{"formula": "monoclinic Rb₃Cu₈S₆", "sg": "C2/m, No. 12", "case": "(201) slab", "xc": "PBE", "surface energy γ [J/m^2]": 0.23}
{"formula": "GeH3(OMe), 200 °C", "xc": "B3LYP-D3(BJ) saddle energies with OrbMol vibrations in transition-state theory", "common logarithm of the selectivity for the oxide surface": 2.30}